Calculated properties

Task: estimate the revTPSS result for AgBO2 in I-42d.
Answer: calculated energy band gap 1.17 eV

Task: estimate the HSE12s+SOC result for orthorhombic HfPdGa2 in Pnma, #62.
Answer: calculated energy band gap 0.00 eV

Q: What does HSE give for hexagonal KMo3Te3 in P63/m, #176?
A: The calculated energy band gap is 0.00 eV.

Task: estimate the r²SCAN result for a (10-10)-oriented trigonal Mg4Pd2Ag3 surface in P-3m1, #164 (7.8 Å thick layer).
Answer: calculated energy band gap 0.00 eV

Task: estimate the HSEsol result for a (11-20)-oriented hexagonal ScInS2 surface in P63/mmc, #194 (3.7 Å thick layer).
Answer: calculated energy band gap 3.06 eV

Q: What does r2SCAN+D3(BJ)-ATM give for a (010)-oriented orthorhombic SrSiO3 surface in Pna21, #33 (5.6 Å thick layer)?
A: The calculated energy band gap is 4.36 eV.

Q: What does HSE give for monoclinic Pd3AuCu2Sn8 in Pm, #6?
A: The calculated energy band gap is 0.00 eV.

Q: What does HISS give for rock salt SnTe?
A: The calculated energy band gap is 0.26 eV.
Experimentally, it has a band gap of 0.3 eV (0 K).

Q: What does HSEsol give for the (001) surface of EuI2 in Pbca (8.1 Å film)?
A: The calculated energy band gap is 3.03 eV.

Task: estimate the HISS result for the (001) surface of YNiZn3 in P21/m (13.0 Å film).
Answer: calculated energy band gap 0.00 eV

Task: estimate the DD-PBE0 result for Sr3SeTe2 in P-3m1.
Answer: calculated energy band gap 2.67 eV

Q: What does HSE give for a (100)-oriented orthorhombic Mg2ZnS2Se surface in Cmc21, #36 (11.9 Å thick layer)?
A: The calculated energy band gap is 3.83 eV.

Q: What does BEEF-vdW give for monoclinic Hf2ZrSnS8 in C2/m, #12?
A: The calculated energy band gap is 0.82 eV.

Q: What does HSE give for tetragonal CoPtCu in P4mm, #99?
A: The calculated energy band gap is 0.00 eV.

Q: What does r2SCAN+D3(BJ)-ATM give for a (11-20)-oriented rhombohedral MgSc2Se surface in R-3m, #166 (9.0 Å thick layer)?
A: The calculated energy band gap is 0.00 eV.

Q: What does HISS give for a (100)-oriented tetragonal ordered Cs0.5Li0.5I surface in P4/nmm, #129 (11.0 Å thick layer)?
A: The calculated energy band gap is 5.21 eV.

Task: estimate the r²SCAN result for the (11-20) surface of Mn2Fe5Co in P-6m2 (6.1 Å film).
Answer: calculated energy band gap 0.00 eV

Task: estimate the HSE result for a (100)-oriented orthorhombic ordered PbSe0.4Te0.6 surface in Immm, #71 (6.7 Å thick layer) (remark: doubtful: the cells may differ in a second way, such as a distortion that only some of them made, so their differences needn't come from the stated change).
Answer: calculated energy band gap 0.82 eV

Task: estimate the LAK result for Zr3Ni2PdAl3 in P-62m.
Answer: calculated energy band gap 0.00 eV

Task: estimate the GGA-PBEsol result for a sheet of CdAt2 in P-3m1 (2 layers).
Answer: calculated energy band gap 1.63 eV

Q: What does evGW@r2SCAN give for Ba2HfSe4 in P21/m?
A: The calculated energy band gap is 3.55 eV.

Q: What does vdW-DF give for a (100)-oriented orthorhombic Pb2SnSSe2 surface in Imm2, #44 (8.5 Å thick layer)?
A: The calculated energy band gap is 0.96 eV.

Task: estimate the HISS result for PdSi3P2 in P1.
Answer: calculated energy band gap 0.57 eV

Q: What does HSE give for tetragonal Zr5Zn in P4/mmm, #123?
A: The calculated energy band gap is 0.00 eV.

Task: estimate the HSE result for the (110) surface of Na4GaI5 in C2/m (8.6 Å film).
Answer: calculated energy band gap 3.85 eV

Q: What does HSE give for a (110)-oriented cubic ZrPdNiSn surface in F-43m, #216 (4.5 Å thick layer)?
A: The calculated energy band gap is 0.00 eV.

Q: What does TASK give for monoclinic ordered Rb0.5K0.5SbS2 in C2, #5?
A: The calculated energy band gap is 2.77 eV.

Q: What does HSEsol give for rhombohedral CdInSbS in R3m, #160?
A: The calculated energy band gap is 0.15 eV.

Task: estimate the HSE result for A15 W3Si.
Answer: calculated energy band gap 0.00 eV
In experiments on W3Si (Pm-3n), the band gap is 0 eV (A15, a metal, no gap).

Task: estimate the HSE result for the (11-20) surface of KAcSeTe in R3m (7.0 Å film).
Answer: calculated energy band gap 2.26 eV

Q: What does r2SCAN+SOC give for a (10-10)-oriented hexagonal HfPtAl surface in P-62m, #189 (18.4 Å thick layer)?
A: The calculated energy band gap is 0.00 eV.

Q: What does HSE give for the (11-20) surface of Ti4N3 in R-3m (4.5 Å film)?
A: The calculated energy band gap is 0.00 eV.